{"compound": "amorphous phase of InGaZnO₄ (3 K/ps quench)", "system": "Zn atom (bonded to 4 O and 1 H; to 4 O without the defect; 2.16 Å from the defect) at an O vacancy holding one H (charge -1; as H on metal; the missing O was bonded to 2 In, 1 Ga and 1 Zn; nearest metals Zn at 1.7 Å, Ga at 1.7 Å, In at 2.0 Å, In at 2.3 Å and Zn at 3.2 Å)", "method": "HSE06 on r2SCAN geometries", "remark": "such values missed their lab check; a learned potential made the glass; it may ionize in a larger cell; metals trap two of the electrons, and in HSE06 such forms are almost never as stable as charge +1", "quadrupole coupling C_Q of ⁶⁷Zn [MHz]": -19.9}